Computed values

- pyridine adsorbed on aminated monoclinic HfO2(001), with 3.8 bridging NH2 and 3.8 bridging OH per nm², coverage 0.95 per nm², intact: RPBE-D3//r2SCAN+rVV10 (remark: not checked against measurements; the surface is metastable, as it has a lower form) ΔE_ads (negative means binding) -0.70 eV
- Pt(MeCp)Me3 adsorbed on bare monoclinic ZrO2(-111), coverage 0.75 per nm², intact: r2SCAN+rVV10 (remark: not checked against measurements) ΔE_ads (negative means binding) -1.09 eV
- SiF2 adsorbed on Mo(111): r2SCAN+rVV10//rev-vdW-DF2 (remark: the same calculation in rev-vdW-DF2 missed its lab check) binding energy to the surface (negative if bound) -3.64 eV, E_form (ref. HF(g), SiH4(g), H2(g)) -4.50 eV
- adsorbed C2H6 on a dried amorphous SiO2 surface having strained, exposed Si atoms and 1.4 free OH groups per nm², coverage 0.69 per nm², intact: ωB97M-V//r2SCAN+rVV10 (remark: the same calculation in r2SCAN+rVV10 missed its lab check; one small patch, and a learned potential made the glass; the surface is metastable, as it has a lower form) ΔE_ads (negative means binding) -0.37 eV